DFT results

Q: What does DFT (r2SCAN) give for the Σ17 (223)[1-10] symmetric tilt grain boundary in fluorite CoSi2 (remark: not checked against measurements; may include another fault beside the boundary; a lower structure may exist; the work of separation may be too high; may not be converged; may depend on the cell's size; the boundary is a wide layer)?
A: The W_sep is 2.59 J/m².

Q: What does ωB97M(2)//PBE0-D3(BJ) give for the gas-phase reaction SiH(CH3)3 → Si(CH3)3 + H (remark: not checked against measurements)?
A: The enthalpy change for the reaction at 298 K is 397.2 kJ/mol.

Task: estimate the r2SCAN+rVV10 result for AlMe3 adsorbed on hydroxylated monoclinic HfO2(001), with 7.6 bridging OH per nm² (undissociated, 0.95 molecules/nm²) (remark: not checked against measurements).
Answer: E_ads (vs. ½ Al2Me6) -1.25 eV

Q: What does HSE06+rVV10 on r2SCAN+rVV10 geometries give for single Zr atom on unsupported 1H-phase MoS2 monolayer with one substitutional O at an upper-face S site (remark: not checked against measurements; from below, a trap on the path costs more to leave; assumes that the spin changes freely)?
A: The E_b(top→bottom) through the sheet, referenced to the landing site is 2.67 eV and the through-layer migration barrier for an atom landing on the lower face, relative to its landing site is 1.17 eV.

Q: What does r2SCAN+rVV10 on rescaled rev-vdW-DF2 geometries give for Mg substituting for one Ta atom at a depth of 1.3 Å in Al-terminated Al3Ta(110) (remark: the same calculation in rev-vdW-DF2 missed its lab check on pure metals)?
A: The substitutional energy of Mg at the Ta site (μ_Mg and μ_Ta from the pure solids) is 1.45 eV and the E_segr from a like site at 4.0 Å depth to this site (negative if exothermic) is -0.48 eV.

Task: estimate the RPBE on r2SCAN geometries result for W in solid solution in NiSi [Pnma, orthorhombic] (chemical potentials bounded by the elemental phases or spontaneous vacancy formation, competing compounds not considered) (remark: the same calculation in r2SCAN missed its lab check).
Answer: equilibrium activation energy Q for diffusion via Ni vacancies in the Ni-rich limit, measured from its lowest-energy site 3.91 eV and Q (V_Ni mechanism, equilibrium, Si-rich, from the most stable site) 2.98 eV

Q: What does DFT (r2SCAN) give for a Zn atom (bonded to 4 O; to 5 O without the defect; 2.46 Å from the defect) at interstitial H (charge -1; as a hydroxyl; nearest metals Zn at 2.4 Å, Zn at 2.5 Å, In at 2.7 Å, In at 2.7 Å and In at 3.5 Å) in amorphous In-Zn oxide (In:Zn = 5:1) (remark: not checked against measurements; a learned potential made the glass; it may ionize in a larger cell; metals trap two of the electrons, and in HSE06 such forms are almost never as stable as charge +1; includes a lasting rearrangement of the glass; without the cell's charged background, about 0.2 eV higher per unit of positive charge; with the core hole its sign may differ)?
A: The initial-state Zn 1s core-level binding energy shift relative to the Zn average in the defect-free film is 0.18 eV and the defect-induced initial-state shift in the Zn 1s binding energy of the same atom is 0.03 eV.

Q: What does DLPNO-CCSD(T)/CBS//B3LYP-D4 plus ωB97M-V/SMD solvation with no outer waters give for the association equilibrium [MoO4]²⁻ + C2H4O2 ⇄ [MoO3(C2H3O2)(OH)]²⁻ in aqueous medium (ligand, in any protonation state: acetate) (remark: not checked against measurements, and ωB97M-V/SMD's mean absolute error on binding constants is 8.1 log units)?
A: The log K_eq at 25 °C is -2.4.